First-principles data

tetragonal RaBe2N2 (I4/mcm) by DFT (r2SCAN) → mean electron effective mass 0.33 m_e
cubic MnRh2Se4 (Fd-3m) by DFT (r2SCAN) → mean electron effective mass 0.39 m_e